Computed values

With r2SCAN+rVV10, from the Fermi surface, we obtain for Cu2Nb3 (#139) a mean plasma frequency of 4.99 eV.
With r2SCAN+rVV10, from the Fermi surface, we obtain for L21 MgNi2Sn a mean plasma frequency of 6.58 eV.
With r2SCAN, from the Fermi surface, we obtain for Hg3Sr4Tl (#139) a mean plasma frequency of 4.25 eV.
With r2SCAN, from the Fermi surface, we obtain for ZrSi2 (zirconium disilicide) (#70) a mean plasma frequency of 5.58 eV.
With r2SCAN, from the Fermi surface, we obtain for Pr2Ni2Cd (P4/mbm) a mean plasma frequency of 3.41 eV.
Calculations on AlCa2Pd3 (#166) with r2SCAN, from the Fermi surface yield a mean plasma frequency of 4.44 eV.
Calculations on TiV3 (#65) with r2SCAN, from the Fermi surface yield a mean plasma frequency of 4.12 eV.
Calculations on B2TiW (#38) with r2SCAN, from the Fermi surface yield a mean plasma frequency of 3.74 eV.
Calculations on Li2Nb4O13Sr3 (#139) with r2SCAN, from the Fermi surface yield a mean plasma frequency of 2.94 eV.
Calculations on ZrNbB2 (Amm2) with r2SCAN, from the Fermi surface yield a mean plasma frequency of 4.62 eV.
With r2SCAN, from the Fermi surface, we obtain for As7K2Ni12 (#174) a mean plasma frequency of 2.49 eV.
With r2SCAN, from the Fermi surface, we obtain for Sr4In2N (I41/amd) a mean plasma frequency of 2.05 eV.
With r2SCAN, from the Fermi surface, we obtain for N5Ti8 (#115) a mean plasma frequency of 2.83 eV.
Calculations on MoRe3 (Fm-3m) with r2SCAN, from the Fermi surface yield a mean plasma frequency of 10.10 eV.
Calculations on BiInSn (#62) with r2SCAN+rVV10, from the Fermi surface yield a mean plasma frequency of 6.01 eV.
Calculations on CsPdSn (#62) with r2SCAN+rVV10, from the Fermi surface yield a mean plasma frequency of 2.89 eV.
With r2SCAN, from the Fermi surface, we obtain for Au3InLi6 (#11) a mean plasma frequency of 3.64 eV.
Calculations on Nb4O9Sr2Zr (#123) with r2SCAN, from the Fermi surface yield a mean plasma frequency of 2.17 eV.
With r2SCAN, from the Fermi surface, we obtain for Sc2NiGe (P21/m) a mean plasma frequency of 1.85 eV.
With r2SCAN+rVV10, from the Fermi surface, we obtain for InGe2SbTe5 (P3m1) a mean plasma frequency of 1.59 eV.
Calculations on Ca2InN (#63) with r2SCAN, from the Fermi surface yield a mean plasma frequency of 2.77 eV.
Calculations on Pd4Au3Ga (P4/mmm) with r2SCAN+rVV10, from the Fermi surface yield a mean plasma frequency of 6.10 eV.
Calculations on SiZnZr4 (#124) with r2SCAN, from the Fermi surface yield a mean plasma frequency of 3.25 eV.
Calculations on Nb5O17Sr5 (#58) with r2SCAN, from the Fermi surface yield a mean plasma frequency of 1.41 eV.
With r2SCAN, from the Fermi surface, we obtain for Ni3Sc2 (#139) a mean plasma frequency of 3.90 eV.
Calculations on In3Se2Te2 (#12) with r2SCAN+rVV10, from the Fermi surface yield a mean plasma frequency of 3.48 eV.
Calculations on AuNb2Se6 (#12) with r2SCAN+rVV10, from the Fermi surface yield a mean plasma frequency of 2.18 eV.
With r2SCAN, from the Fermi surface, we obtain for alpha-tantalum hemicarbide a mean plasma frequency of 3.87 eV.
With r2SCAN+rVV10, from the Fermi surface, we obtain for CaIrSn (#129) a mean plasma frequency of 3.39 eV.
With r2SCAN, from the Fermi surface, we obtain for Ni2Zn3Ge (Fd-3m) a mean plasma frequency of 4.77 eV.
Calculations on Bi4In4Sn (#87) with r2SCAN+rVV10, from the Fermi surface yield a mean plasma frequency of 6.15 eV.
With r2SCAN, from the Fermi surface, we obtain for Be2Ni (#139) a mean plasma frequency of 6.62 eV.